First-principles data

compound & space group & case & theory & remark & equilibrium log₁₀[c$_{pair}$/(c$_1$ c$_2$)] in dilute solution at 100 °C (c$_1$ and c$_2$ for unpaired atoms, all concentrations per host atom) & equilibrium log₁₀[c$_{pair}$/(c$_1$ c$_2$)] in dilute solution at 400 °C (c$_1$ and c$_2$ for unpaired atoms, all concentrations per host atom) \\
\hline
copper & #225 & Ti_Cu-H_i pair, supercell with 108 lattice sites & DFT (r2SCAN) & not checked against measurements; only an order of magnitude, with no vibrational entropy & 2.4 & 1.9 \\
Al & Fm-3m & W-O pair (W on Al's site and interstitial O), 108-site supercell & DFT (r2SCAN) & not checked against measurements; may not be converged with the k-mesh; only an order of magnitude, with no vibrational entropy & 1.9 & 1.7 \\
Ir & Fm-3m & Al-O pair (Al on Ir's site and O off-centre on a vacant Ir site), 108-site supercell & RPBE on rescaled r2SCAN geometries & not checked against measurements; may include binding to the vacancy beside O; only an order of magnitude, with no vibrational entropy & 12.2 & 7.0 \\